DD-PBE0 on HSE06 geometries predicts that the complex formed by Si-site vanadium and C-site S in 4H-silicon carbide [P6_3mc, hexagonal] (4H polytype, charge +2, spin 1/2, on the quasi-cubic site of C and the quasi-cubic site of Si, about Cs symmetry, nucleus: V with 4 C at 1.88 to 2.33 Å, 1 S at 2.38 Å and 1 Si at 2.61 Å, part of the defect and with the most spin) (remark: not checked against measurements) has a CQ(⁵¹V) of 6.82 MHz.
r²SCAN on HSE06 geometries predicts that substitutional vanadium in carbon (C) [Fd-3m, cubic] (charge 0, spin 1/2, about D2d symmetry, nucleus: V with 12 C at 1.81 to 2.58 Å, part of the defect and with the most spin) (remark: not checked against measurements) has a CQ(⁵¹V) of -5.71 MHz.